Simulation summary

Q: What does r2SCAN give for GdFeSi [P4/nmm]?
A: The volume is 18.4 Å³ per atom.

Q: What does GW (G0W0 from r2SCAN) give for Al2GeTe [I-42d, No. 122]?
A: The theoretical band gap is 1.88 eV.